4H-zinc sulfide, +2.4% biaxial strain in the (0001) plane / HSE06 hybrid DFT / theoretical smallest direct gap 3.269 eV; vs measured: unstrained ZnS (4H, P63mc): band gap = 3.85 eV
GaBiTe2 (space group R-3m) / r2SCAN meta-GGA / lattice constant a 4.452 Å / lattice constant c 21.70 Å / density 7.140 g/cm³ / mean distance to the nearest neighbour 3.128 Å
Ca3CdO4 (space group Pmmm, No. 47), -1.5% biaxial strain in the (001) plane / DFT (PBEsol) / theoretical band gap 2.27 eV
Ir2AuZn3 (space group P4/mmm) / HSE06 hybrid DFT / lowest optical phonon at the zone centre (negative if imaginary) 77.69 cm⁻¹